Computed values

compound & symmetry & system & method & cell length a [Å] & b lattice parameter [Å] & unit-cell edge length c [Å] & average distance from the dopant site to its 4 nearest neighbors [Å] & change in average atomic volume [%] \\
\hline
SnGe13 & P1 & Sb substituting for Ge (site 12 of 13), 1 in 26 & r²SCAN & 4.111 & 9.150 & 10.02 & 2.661 & 2.759 \\